Q: What does transition-state theory on r2SCAN+rVV10 give for benzoic acid adsorbed on a-SiO2 (4.1 OH/nm²) (1.45 nm² cell) (remark: not checked against measurements; one patch of a glass that a learned potential made; the slab has a lower form)?
A: The Arrhenius activation energy of molecular desorption (250 °C) is 1.36 eV, the log10 of the prefactor of molecular desorption in s⁻¹ (250 °C) is 19.2, the log10 of the rate constant of molecular desorption in s⁻¹ (150 °C) is 3.1, the log10 of the rate constant of molecular desorption in s⁻¹ (250 °C) is 6.2, the log10 of the rate constant of molecular desorption in s⁻¹ (350 °C) is 8.2 and the log10 of the rate constant of molecular desorption in s⁻¹ (450 °C) is 9.7.

Task: estimate the transition-state theory on rev-vdW-DF2//r2SCAN+rVV10 result for dicarbonyl(methylcyclopentadienyl)(nitrosyl)molybdenum adsorbed on a full inhibitor layer of aniline (bound by aniline → C6H6N* + ½ H2; 2.0 per nm²) on clean W(110) (1.48 nm² cell) (remark: not checked against measurements; with estimated vibrations).
Answer: Arrhenius activation energy of molecular desorption (250 °C) 3.49 eV, log10 of the rate constant of molecular desorption in s⁻¹ (150 °C) -19.5, log10 of the rate constant of molecular desorption in s⁻¹ (250 °C) -11.5 and log10 of the rate constant of molecular desorption in s⁻¹ (350 °C) -6.2

Q: What does transition-state theory on HSE06-D3(BJ)//r2SCAN+rVV10 give for (cyclopentadienyl)tris(dimethylamido)hafnium adsorbed on a full inhibitor layer of butylamine (bound by BuNH2 → C4H11N*; 1.7 per nm²), less one molecule per cell, on a-Si3N4 with 4.3 NH2/nm² and 4.3 NH/nm² (1.16 nm² cell) (remark: not checked against measurements; one patch of a glass that a learned potential made; the slab has a lower form; with estimated vibrations)?
A: The Arrhenius activation energy of molecular desorption (250 °C) is 1.16 eV, the log10 of the rate constant of molecular desorption in s⁻¹ (150 °C) is 5.3, the log10 of the rate constant of molecular desorption in s⁻¹ (250 °C) is 8.0 and the log10 of the rate constant of molecular desorption in s⁻¹ (350 °C) is 9.7.

Task: estimate the transition-state theory on rev-vdW-DF2//r2SCAN+rVV10 result for HfCl4 adsorbed on a full inhibitor layer of HCOOH (bound by HCOOH → CHO2* + ½ H2; 7.6 per nm²) on bare Ru(0001) (1.57 nm² cell) (remark: not checked against measurements; with estimated vibrations).
Answer: Arrhenius activation energy of molecular desorption (250 °C) 0.65 eV, log10 of the rate constant of molecular desorption in s⁻¹ (150 °C) 9.9, log10 of the rate constant of molecular desorption in s⁻¹ (250 °C) 11.4 and log10 of the rate constant of molecular desorption in s⁻¹ (350 °C) 12.4

Q: What does transition-state theory on rev-vdW-DF2//r2SCAN+rVV10 give for HfCl4 adsorbed on a full inhibitor layer of acetic acid (bound by AcOH → C2H3O2* + ½ H2; 6.7 per nm²), less one molecule per cell, on clean Cu(111) (1.48 nm² cell) (remark: not checked against measurements; the inhibitors move aside, over an unknown barrier; with estimated vibrations)?
A: The Arrhenius activation energy of molecular desorption (250 °C) is 1.76 eV, the log10 of the rate constant of molecular desorption in s⁻¹ (150 °C) is -4.2, the log10 of the rate constant of molecular desorption in s⁻¹ (250 °C) is -0.1 and the log10 of the rate constant of molecular desorption in s⁻¹ (350 °C) is 2.6.

Task: estimate the transition-state theory on rev-vdW-DF2//r2SCAN+rVV10 result for WCl5 adsorbed on a full inhibitor layer of butanethiol (bound by BuSH → C4H9S* + ½ H2; 5.6 per nm²), less one molecule per cell, on bare TiN(100) surface (1.78 nm² cell) (remark: not checked against measurements; its electronic state is in doubt; the reference layer relaxed to a lower form; with estimated vibrations).
Answer: Arrhenius activation energy of molecular desorption (400 °C) 0.55 eV, log10 of the rate constant of molecular desorption in s⁻¹ (250 °C) 11.6 and log10 of the rate constant of molecular desorption in s⁻¹ (400 °C) 12.9

Q: What does transition-state theory on HSE06-D3(BJ)//r2SCAN+rVV10 give for bis(ethylcyclopentadienyl)ruthenium adsorbed on a full inhibitor layer of acetylacetone (enol) (bound by Hacac + OH* → C5H7O2* + H2O; 3.6 per nm²), less one molecule per cell, on a-Al2O3 (7.2 OH/nm²) (1.11 nm² cell) (remark: not checked against measurements; one patch of a glass that a learned potential made; the slab has a lower form; with estimated vibrations)?
A: The Arrhenius activation energy of molecular desorption (250 °C) is 0.66 eV, the log10 of the rate constant of molecular desorption in s⁻¹ (150 °C) is 10.4, the log10 of the rate constant of molecular desorption in s⁻¹ (250 °C) is 11.9 and the log10 of the rate constant of molecular desorption in s⁻¹ (350 °C) is 12.9.

Task: estimate the transition-state theory on r2SCAN+rVV10 result for tetrakis(dimethylamido)hafnium adsorbed on a full inhibitor layer of butylamine (bound by BuNH2 + OH* → C4H10N* + H2O; 4.2 per nm²), less one molecule per cell, on a-HfO2 (6.7 OH/nm²) (1.19 nm² cell) (remark: not checked against measurements; one patch of a glass that a learned potential made; the adsorbed precursor has a lower state, perhaps behind a barrier; with estimated vibrations).
Answer: Arrhenius activation energy of molecular desorption (250 °C) 0.77 eV, log10 of the prefactor of molecular desorption in s⁻¹ (250 °C) 19.1, log10 of the rate constant of molecular desorption in s⁻¹ (150 °C) 9.8, log10 of the rate constant of molecular desorption in s⁻¹ (250 °C) 11.6 and log10 of the rate constant of molecular desorption in s⁻¹ (350 °C) 12.8